DFT results

DFT (PBEsol) run on tetragonal BaCaTi2O6 (space group P4/mmm), ε_biax = +1.5% in the (001) plane finished: strain normal to the (001) plane = -0.883 %
DFT (r2SCAN) run on KLaSn2O6 (space group P4/mmm), +2% biaxial strain in the (001) plane finished: strain normal to the (001) plane = -1.134 %
DFT-LDA run on rutile tungsten dioxide, ε_biax = -1.5% in the (001) plane finished: strain normal to the (001) plane = 1.101 %
DFT (PBE) run on tetragonal Fe2CoNi (space group P4/mmm), ε_biax = -1.5% in the (001) plane finished: strain normal to the (001) plane = 2.817 %
DFT (PBE) run on tetragonal FeNiB2 (space group I-4m2), ε_biax = -3.6% in the (001) plane finished: strain normal to the (001) plane = 3.697 %
DFT (PBEsol) run on tetragonal CaMnFeP2 (space group I-4m2), ε_biax = +1% in the (001) plane finished: strain normal to the (001) plane = -0.923 %
DFT (PBEsol) run on tetragonal ordered Na2S0.5Se0.5 (space group P4/mmm), ε_biax = +2% in the (001) plane finished: strain normal to the (001) plane = -1.220 %
DFT (PBE) run on tetragonal RbK2Mn2F7 (space group I4/mmm), ε_biax = +1% in the (001) plane (remark: not the ground state) finished: strain normal to the (001) plane = -0.809 %
DFT (PBEsol) run on Sr2RuNbO6 (space group I4/m), -0.8% biaxial strain in the (001) plane finished: strain normal to the (001) plane = 0.577 %
DFT (PBE) run on tetragonal ordered Hf0.4Zr0.6O2 (space group I4/mmm), ε_biax = +1.5% in the (001) plane finished: strain normal to the (001) plane = -0.501 %
DFT (PBEsol) run on tetragonal MnCo7 (space group P4/mmm), ε_biax = +2.4% in the (001) plane finished: strain normal to the (001) plane = -2.704 %
DFT (PBE) run on PtCuSn2 (space group Pnnm), -1.5% biaxial strain in the (001) plane (remark: doubtful) finished: strain normal to the (001) plane = 1.587 %
DFT (PBEsol) run on tetragonal AlVSe4 (space group I-4), ε_biax = +2.4% in the (001) plane finished: strain normal to the (001) plane = -1.854 %
DFT (r2SCAN) run on tetragonal TaNb3C2N2 (space group I4/mmm), ε_biax = -0.5% in the (001) plane finished: strain normal to the (001) plane = 0.207 %
DFT (PBEsol) run on tetragonal TiVO4 (space group I41md), ε_biax = +0.75% in the (001) plane finished: strain normal to the (001) plane = -0.561 %
DFT (PBEsol) run on t-hafnium oxide, ε_biax = -3% in the (001) plane finished: strain normal to the (001) plane = 1.537 %
DFT (PBEsol) run on stannite-type Cu2CdSnTe4, ε_biax = -1.2% in the (001) plane finished: strain normal to the (001) plane = 1.464 %
DFT (PBEsol) run on tetragonal InNaO (space group P4/mmm), ε_biax = +1% in the (001) plane finished: strain normal to the (001) plane = -0.182 %
DFT (PBE) run on tetragonal Cu2NF (space group P-4m2), ε_biax = -1.5% in the (001) plane finished: strain normal to the (001) plane = 1.094 %
DFT (r2SCAN) run on tetragonal TiWO4 (space group I-4m2), ε_biax = -2.25% in the (001) plane finished: strain normal to the (001) plane = 0.969 %
DFT (PBE) run on anatase titanium dioxide, ε_biax = -2.4% in the (001) plane finished: strain normal to the (001) plane = 3.865 %
DFT (PBE) run on tetragonal NbCrN (space group P4/nmm), ε_biax = -1.5% in the (001) plane finished: strain normal to the (001) plane = 0.859 %
rev-vdW-DF2 run on tetragonal ordered Sn0.5Ge0.5O (space group P4/nmm), ε_biax = +4.5% in the (001) plane finished: strain normal to the (001) plane = -2.745 %
DFT (PBEsol) run on tetragonal CoAgAl2 (space group P4/mmm), ε_biax = -2.4% in the (001) plane finished: strain normal to the (001) plane = 4.018 %